Calculations on a (11-20)-oriented surface of CoNiAl intermetallic (P3m1) (3.9 Å thick film) with DFT-PBEsol yield a surface energy per unit area of 2.13 J/m².
Calculations on a (100)-oriented surface of rutile VO2 (11.5 Å thick film) with PBE+U (remark: doubtful: it includes the strain energy of another functional's geometry) yield a surface energy per unit area of 0.22 J/m².
Calculations on a (11-20)-oriented surface of ordered CdS0.5Se0.5 (P3m1) (8.6 Å thick film) with PBE+D3(BJ) (remark: doubtful: it includes the strain energy of another functional's geometry) yield a surface energy per unit area of 0.43 J/m².
Calculations on a (100)-oriented surface of RbGaF4 (rubidium gallium fluoride) (I-4m2) (3.7 Å thick film) with DFT-PBE (remark: doubtful: it includes the strain energy of another functional's geometry) yield a surface energy per unit area of 0.18 J/m².
Calculations on a (010)-oriented surface of Fe2Co intermetallic (Fmmm) (6.0 Å thick film) with DFT-PBEsol yield a surface energy per unit area of 2.75 J/m².
With PET-OMat-S (machine-learned potential), we obtain for a (11-20)-oriented surface of AuInSeTe (R3m) (4.5 Å thick film) a surface energy per unit area of 0.05 J/m².
With DFT-PBE, we obtain for a (001)-oriented surface of NaCl-type LiBr (13.8 Å thick film) a surface energy per unit area of 0.10 J/m².
With SevenNet-l3i5+D3(BJ) (machine-learned potential), we obtain for the (100) surface of Mg4ZnO5 (C2/m) (8.6 Å film) a surface energy per unit area of 3.29 J/m².
Calculations on a (11-20)-oriented surface of InAlAsP (P3m1) (8.2 Å thick film) with DFT (LDA) (remark: doubtful: it includes the strain energy of another functional's geometry) yield a surface energy per unit area of 0.74 J/m².
With PET-MAD-S 1.6 (machine-learned potential), we obtain for a (001)-oriented surface of Cs2Te (cesium telluride) (Pnma) (5.7 Å thick film) a surface energy per unit area of 0.15 J/m².
With r²SCAN+rVV10, we obtain for the (100) surface of LaCu2Si2 (I4/mmm) (6.2 Å film) (remark: doubtful: it includes the strain energy of another functional's geometry) a surface energy per unit area of 1.74 J/m².
With DFT-r2SCAN, we obtain for a (100)-oriented surface of perovskite YCrO3 (11.2 Å thick film) (remark: not the ground state; doubtful: it includes the strain energy of another functional's geometry) a surface energy per unit area of 1.72 J/m².
Calculations on a (100)-oriented surface of MnNbO4 (manganese niobium oxide) (I-4m2) (3.9 Å thick film) with DFT-PBE yield a surface energy per unit area of 0.31 J/m².
With DFT-PBEsol, we obtain for a (11-20)-oriented surface of TiNbAlC (titanium niobium aluminum carbide) (P-6m2) (4.6 Å thick film) a surface energy per unit area of 2.77 J/m².
With DFT-PBE, we obtain for a (100)-oriented surface of ZrCoH3 (zirconium cobalt hydride) (Cmcm) (7.1 Å thick film) a surface energy per unit area of 1.73 J/m².
Calculations on the (11-20) surface of CrFeSeTe (P3m1) (7.7 Å film) with DFT-PBEsol yield a surface energy per unit area of 0.75 J/m².
Calculations on the (11-20) surface of Ga2AlN3 (P3m1) (6.4 Å film) with RPBE (remark: doubtful: it includes the strain energy of another functional's geometry) yield a surface energy per unit area of 1.66 J/m².
Experimentally, NbC (Fm-3m) has a mean surface energy of 2.35 J/m². With DFT-PBE, we obtain for a (001)-oriented surface of rock-salt NbC (4.4 Å thick film) (remark: doubtful: it includes the strain energy of another functional's geometry) a surface energy per unit area of 1.52 J/m².
Experimentally, TiC (Fm-3m) has a mean surface energy of 1.19 J/m² (face). With DFT-PBE, we obtain for the (110) surface of zinc-blende TiC (F-43m) (8.3 Å film) (remark: doubtful: it includes the strain energy of another functional's geometry) a surface energy per unit area of 1.94 J/m².
Calculations on the (100) surface of HfSnO4 (Cmmm) (10.2 Å film) with DFT-PBE (remark: doubtful: it includes the strain energy of another functional's geometry) yield a surface energy per unit area of 0.97 J/m².
With DFT-PBEsol, we obtain for the (010) surface of TiSiO4 (Cmmm) (6.3 Å film) a surface energy per unit area of 0.85 J/m².
With DFT-PBE, we obtain for a (110)-oriented surface of AgCuNiSn intermetallic (F-43m) (4.4 Å thick film) a surface energy per unit area of 0.80 J/m².
With RPBE, we obtain for a (10-10)-oriented surface of TlBiTe2 (thallium bismuth telluride) (R-3m) (5.3 Å thick film) (remark: doubtful: it includes the strain energy of another functional's geometry) a surface energy per unit area of 0.17 J/m².
Calculations on the (001) surface of fcc Ir (Fm-3m) (13.4 Å film) with PBE+rVV10L (remark: doubtful: it includes the strain energy of another functional's geometry) yield a surface energy per unit area of 3.39 J/m².
Calculations on a (100)-oriented surface of WMo2 intermetallic (Fmmm) (7.8 Å thick film) with DFT-r2SCAN (remark: doubtful: it includes the strain energy of another functional's geometry) yield a surface energy per unit area of 3.82 J/m².
With DFT-PBEsol, we obtain for a (100)-oriented surface of epsilon-Ag3Sn (Pmmn) (9.8 Å thick film) (remark: doubtful: it includes the strain energy of another functional's geometry) a surface energy per unit area of 0.80 J/m².
With DFT-PBEsol, we obtain for a (010)-oriented surface of TaNbAsP (Imm2) (10.2 Å thick film) a surface energy per unit area of 2.80 J/m².
With DFT-PBEsol, we obtain for the (001) surface of rock-salt ZrN (Fm-3m) (20.5 Å film) a surface energy per unit area of 1.61 J/m².
With DFT-PBEsol, we obtain for a (100)-oriented surface of GaPO4 (I-4) (7.4 Å thick film) a surface energy per unit area of 0.92 J/m².
Calculations on a (11-20)-oriented surface of ordered In0.5Al0.5P (R3m) (8.0 Å thick film) with DFT-r2SCAN yield a surface energy per unit area of 0.79 J/m².
Calculations on a (11-20)-oriented surface of NiCuAl intermetallic (P3m1) (5.3 Å thick film) with DFT-PBEsol yield a surface energy per unit area of 1.82 J/m².
Calculations on a (110)-oriented surface of AgInS2 (silver indium sulfide) (Pna21) (10.6 Å thick film) with DFT-PBEsol yield a surface energy per unit area of 0.51 J/m².